Within rev-vdW-DF2, the band of the umbrella of SiH3 bonded to Ge (one mode per cell) at the reacting site after the step SiH4(g) → SiH3* + H* (at the two atoms of one dimer (bare Ge and bare Ge)) on otherwise Cl-terminated Ge(001)-2×1 (lateral cell size 2.6 nm²) (remark: the product may have lower forms) is found to have a harmonic frequency of 801 cm-1.

Within rev-vdW-DF2, the band of the bend of OH bonded to Si (the higher in wavenumber of 2 such; one mode per cell) at the reacting site before the step Zn-O-H* + Hf(NMe2)4 → Zn-O-Hf(NMe2)3* + HNMe2 (earlier: ZnMe2 binds at O-H and loses Me as CH4, then H2O replaces the grafted group's Me with OH, releasing CH4) on OH-terminated α-cristobalite SiO2(101) with 4.9 single Si-OH groups per nm² (lateral cell size 1.6 nm²) (remark: such values missed their lab check in r2SCAN+rVV10) is found to have a harmonic frequency of 1127 cm-1.

The band of the O-H stretch of hydrogen-bonded OH bonded to two Hf (one mode per cell) at the reacting site before the step OH* + MeSO3H → O3SMe* + H2O on hydroxylated monoclinic HfO2(-111) with terminal and bridging OH densities of 2.3 and 2.3 nm⁻² respectively (lateral cell size 1.3 nm²) was studied in r²SCAN+rVV10 (remark: such values missed their lab check in r2SCAN+rVV10), where its harmonic frequency equals 3112 cm-1 and its ω_harm (D in place of H) equals 2270 cm-1.

Within r²SCAN+rVV10, the band of the O-H stretch of OH bonded to Hf and In (one mode per cell) at the reacting site after the step O-HfCl3* + H2O → O-HfCl2(OH)* + HCl (earlier: HfCl4 binds at O-H and loses Cl as HCl) on a-InGaZnO4 terminated by OH at an areal density of 6.9 nm⁻² (lateral cell size 1.2 nm²) (remark: such values missed their lab check in r2SCAN+rVV10; one small patch, and a learned potential made the glass; other bonds also changed, which the equation doesn't show; the product may have lower forms) is found to have a harmonic frequency of 3759 cm-1, an anharmonic frequency (Morse estimate) of 3570 cm-1 and an ω_harm (D in place of H) of 2736 cm-1.

Within rev-vdW-DF2, the band of the up-and-down vibration of H bonded to three Ru (one mode per cell) at the reacting site after the step NH2* → NH* + H* (earlier: NH2 is adsorbed alone) on bare Ru(0001) (1.0 nm² cell) (remark: such values missed their lab check in r2SCAN+rVV10; the product may have lower forms) is found to have a harmonic frequency of 1174 cm-1.

Within r2SCAN, the Zn_Al–C_O complex in sapphire (Al2O3) (charge +1, C1 symmetry, local vibrational mode: the only one) (remark: its lab check passed, but had no case like this; may lie within the host's longitudinal optical band) is found to have a harmonic vibrational frequency of 908 cm-1 and a vibrational frequency in the harmonic approximation with the defect's C labelled as ¹³C rather than ¹²C of 892 cm-1.

The band of the O-H stretch of hydrogen-bonded OH bonded to Si (one mode per cell) at the reacting site after the step O-H* + HfCl4 → O-HfCl3* + HCl on β-Si3N4(0001) with 6.0 OH and 6.0 NH per nm² (1.5 nm² cell) was studied in rev-vdW-DF2 (remark: such values missed their lab check in r2SCAN+rVV10; the product may have lower forms), where its harmonic frequency equals 3508 cm-1.

The band of the Pt-C stretch of CH3 bonded to two Mo and Pt (mixed with the Pt-C stretch of CH3 bonded to Pt; one mode per cell) at the reacting site after the step Pt(MeCp)Me3 → Pt(MeCp)Me2* + Me* on bare Mo(110) (1.1 nm² cell) was studied in rev-vdW-DF2 (remark: such values missed their lab check in r2SCAN+rVV10; other bonds also changed, which the equation doesn't show; the product may have lower forms), where its harmonic frequency equals 481 cm-1.

Within rev-vdW-DF2, the band of the Ga-N stretch of NH2 bonded to Ga (2 modes per cell) at the reacting site after the step N-H* + HfCl4 → N-HfCl3* + HCl on GaN(10-10) surface with each top-layer Ga capped by one NH2 and each top-layer N by one H (lateral cell size 1.0 nm²) (remark: the product may have lower forms) is found to have a mean harmonic wavenumber weighted by IR intensity of 602 cm-1.

Within RPBE at r²SCAN's lattice, the v_Ge–P_Ge complex in α-quartz GeO2 (charge -1, C1 symmetry, local vibrational mode: the 3rd highest of 6 found about its light atoms, in a phonon gap) (remark: its lab check passed, but had no case like this; further local modes may be missing) is found to have a harmonic vibrational frequency of 651 cm-1.

The O_P–O_P complex in GaP (charge +2, C2v symmetry, local vibrational mode: the 3rd highest of 6 found about its light atoms, shared by the defect's O and O) was studied in PBEsol at r²SCAN's lattice (remark: may lie within the host's longitudinal optical band), where its harmonic frequency calculated in the 64-atom host supercell with one k-point equals 402 cm-1.

Within rev-vdW-DF2, the band of the O-H stretch of OH bonded to Si (one mode per cell) at the reacting site after the step O-H* + Hf(NMe2)4 → O-Hf(NMe2)3* + HNMe2 on Si0.5Ge0.5(100), with OH on each dimer's Si and H on its Ge, on alternate sides of the row (lateral cell size 1.2 nm²) (remark: one random arrangement of the alloy; the product may have lower forms) is found to have a harmonic frequency of 3658 cm-1.

Within r2SCAN, the H_i–N_O complex in cuprite Cu2O (charge 0, Cs symmetry, local vibrational mode: the 5th highest of 5, in a phonon gap) (remark: its lab check passed, but had no case like this; the structure may be metastable in r2SCAN) is found to have a harmonic vibrational frequency of 492 cm-1, a harmonic vibrational frequency of the deuterated defect (H → D) of 467 cm-1 and a harmonic vibrational frequency with the defect's ¹⁴N replaced by ¹⁵N of 481 cm-1.

The band of the O-H stretch of OH bonded to Ti (one mode per cell) on hydroxylated anatase TiO2(001), with 4.7 terminal OH per nm² (1.3 nm² cell) was studied in r²SCAN+rVV10 (remark: such values missed their lab check in r2SCAN+rVV10; the real surface's full reconstruction is left out), where its harmonic frequency equals 3787 cm-1, its anharmonic frequency (Morse estimate) equals 3602 cm-1 and its ω_harm (D in place of H) equals 2756 cm-1.

The band of the symmetric Si-C stretch of CH bonded to three Si (mixed with the Si-P stretch of PH2 bonded to Si; one mode per cell) at the reacting site after the step PH3(g) → PH2* + H* (at the two atoms of one dimer (bare Si and bare C)) on clean (2 × 1) Si(001) surface (lateral cell size 2.4 nm²) was studied in r²SCAN+rVV10 (remark: the product may have lower forms; less sure, as it couples to atoms that were held), where its harmonic frequency equals 490 cm-1.

The Zr_Y–Si_Y complex in cubic Y2O3 (charge 0, C1 symmetry, local vibrational mode: the 3rd highest of 3) was studied in r2SCAN (remark: its lab check passed, but had no case like this), where its harmonic vibrational frequency equals 705 cm-1 and its harmonic frequency with the defect's ²⁸Si replaced by ³⁰Si equals 700 cm-1.

Within r2SCAN, the Na_Zn–N_O complex in ZnO (charge +2, C1 symmetry, local vibrational mode: the 2nd highest of 2, mostly of atoms other than the defect's N, in a phonon gap) (remark: its lab check passed, but had no case like this) is found to have a harmonic vibrational frequency of 365 cm-1 and a harmonic vibrational frequency with the defect's ¹⁴N replaced by ¹⁵N of 364 cm-1.

Interstitial H next to interstitial H in α-SnO [P4/nmm] (charge +2, C1 symmetry, local vibrational mode: the 3rd highest of 6, a bend or wag of H across its bond to O) was studied in PBEsol at r²SCAN's lattice (remark: the structure may be metastable in r2SCAN), where its harmonic vibrational frequency equals 986 cm-1.

Ti on Al's site next to interstitial H in wurtzite AlN [P63mc] (charge -1, Cs symmetry, local vibrational mode: the highest of 3, mainly a stretch of Ti-H) was studied in RPBE at r²SCAN's lattice, where its harmonic vibrational frequency equals 1809 cm-1.

Within RPBE at r²SCAN's lattice, the H_i–Sn_In complex in InP (charge 0, C3v symmetry, local vibrational mode: the highest of 4, mainly a stretch of P-H) is found to have a harmonic frequency calculated in the 64-atom host supercell with one k-point of 2110 cm-1.